Simulation summary

crystal  system  theory  remark  result
the aqueous cleavage of the Si-N bond of SiF3-NHSiH3 (a cluster model of silicon nitride) by water  4 further explicit waters, in pure water, associative path  DLPNO-CCSD(T)/CBS//B3LYP-D4 plus ωB97M-V/SMD solvation  this method missed its lab check; in ωB97M-V/SMD it lies below a neighboring minimum, so is no barrier from that side  Gibbs energy of the second transition state relative to the separated reactants (H transfer, 25 °C) 21.5 kJ/mol
acid hydrolysis of the Si–F bond in Si(SiH₃)₃–F (a cluster model of halogen-etched silicon) by H₃O⁺ in aqueous solution  4 further explicit waters, etchant at 1 mol/L, associative path  r²SCAN-D4/SMD//B3LYP-D4  this method missed its lab check; in ωB97M-V/SMD it lies below a neighboring minimum, so is no barrier from that side; probably too high, as the hydronium must stay beside the bond  Gibbs energy of the second transition state relative to the separated reactants (Si-F breaks and H transfer, 25 °C) 66.5 kJ/mol
breaking of the Ti-O bond by H₃PO₄(aq) in titanium silicate modeled as the cluster Ti(OSiH₃)₂(OH)-OSiH₃  3 further explicit waters, etchant at 1 mol/L, a path on which the metal first binds the new group  ωB97M-V/C-PCM//B3LYP-D4  this method missed its lab check; in ωB97M-V/SMD it lies below a neighboring minimum, so is no barrier from that side; includes the metal's uptake of water; the metal may hold too few waters; forms with a further bridge, which can be much lower, were left out  Gibbs energy of the second transition state relative to the separated reactants (H transfer, 25 °C) -20.3 kJ/mol
cleavage of the Si–Ge bond by aqueous NH₂O⁻ in the SiH₃-GeH₃ cluster model of SiGe  3 further explicit waters, etchant at 1 mol/L, associative path  LC-ωPBE-D3(BJ)/SMD//B3LYP-D4  this method missed its lab check; no saddle was found, so a constrained structure stands in for it  Gibbs energy of the second transition state relative to the separated reactants (Si-Ge breaks, 25 °C) 36.0 kJ/mol
H₃PO₄-assisted hydrolysis of the Si-O bond of Si(C₆H₅)(OH)₂-OSiH₃ in water (cluster model of a low-k film or silane monolayer)  3 further explicit waters, etchant at 1 mol/L, associative path  LC-ωPBE-D3(BJ)/SMD//B3LYP-D4  this method missed its lab check; in ωB97M-V/SMD it lies below a neighboring minimum, so is no barrier from that side  Gibbs energy of the second transition state relative to the separated reactants (2 H transfers, 25 °C) 77.4 kJ/mol; Gibbs energy of the third transition state relative to the separated reactants (Si-O breaks and H transfer, 25 °C) 75.1 kJ/mol
the aqueous cleavage of the Si-O bond of Si(CF3)(OH)2-OSiH3 (a cluster model of a low-k film or a silane's monolayer) by water  3 further explicit waters, in pure water, associative path  LC-ωPBE-D3(BJ)/SMD//B3LYP-D4  this method missed its lab check; in ωB97M-V/SMD it lies below a neighboring minimum, so is no barrier from that side  Gibbs energy of the second transition state relative to the separated reactants (H transfer, 25 °C) 36.2 kJ/mol; Gibbs energy of the third transition state relative to the separated reactants (H transfer, 25 °C) 35.4 kJ/mol
Si(OH)₂-Si bond along an edge of a ten-atom silicon cage with H caps, as on Si(100), under aqueous H₂O₂/HCl oxidation  3 further explicit waters, etchant at 1 mol/L, its parts already together, multistep oxidation  r²SCAN-D4/SMD//B3LYP-D4  this method missed its lab check; in ωB97M-V/SMD it lies below a neighboring minimum, so is no barrier from that side  Gibbs energy of the second transition state relative to the separated reactants (H transfer, 25 °C) 49.2 kJ/mol
cleavage of the Ga–As bond by aqueous OH⁻ in the Ga(OH)₂(H₂O)-AsH₂ cluster model of GaAs  1 further explicit water, etchant at 1 mol/L, hydrolysis  PBE0-D3(BJ)/SMD//B3LYP-D4  this method missed its lab check; in ωB97M-V/SMD it lies below a neighboring minimum, so is no barrier from that side; includes the metal's uptake of water; the metal may hold too few waters; with so few waters the separated reactants lie too high, so the etchant seems too reactive  Gibbs energy of the second transition state relative to the separated reactants (H transfer, 25 °C) 0.1 kJ/mol
NH₄⁺-assisted hydrolysis of the Si-O bond in Si(OSiH₃)₃-OH, a cluster model of SiO₂, in aqueous solution  3 further explicit waters, etchant at 1 mol/L, associative path  r²SCAN-D4/SMD//B3LYP-D4  this method missed its lab check; in ωB97M-V/SMD it lies below a neighboring minimum, so is no barrier from that side  Gibbs energy of the second transition state relative to the separated reactants (Si-O breaks and H transfer, 25 °C) 71.2 kJ/mol
aqueous AlCl₂(H₂O)-PH₂ + H₃PO₄ reaction (Al–P cleavage, AlP cluster model)  3 further explicit waters, etchant at 1 mol/L, a path on which the metal first binds the new group  ωB97M-V/SMD//B3LYP-D4  this method missed its lab check; the vibrations don't confirm a saddle; includes the metal's uptake of water; the metal may hold too few waters  Gibbs energy of the second transition state relative to the separated reactants (Al-O forms, 25 °C) -33.0 kJ/mol
cleavage of the Si–Ge bond by aqueous HF₂⁻ in the Si(GeH₃)(SiH₃)(OH)-GeH₃ cluster model of SiGe  3 further explicit waters, etchant at 1 mol/L, associative path  ωB97M-V/C-PCM//B3LYP-D4  this method missed its lab check; no saddle was found, so a constrained structure stands in for it  Gibbs energy of the second transition state relative to the separated reactants (Si-Ge breaks, 25 °C) 53.0 kJ/mol
H₃O⁺-mediated Ge–Si bond hydrolysis in Ge(OH)₃–SiH₃ (SiGe cluster model) in aqueous solution  3 further explicit waters, etchant at 1 mol/L, dissociative path  ωB97M-V/C-PCM//B3LYP-D4  this method missed its lab check; no saddle was found, so a constrained structure stands in for it; probably too high, as the hydronium must stay beside the bond  Gibbs energy of the second transition state relative to the separated reactants (Ge-O forms and H transfer, 25 °C) 175.3 kJ/mol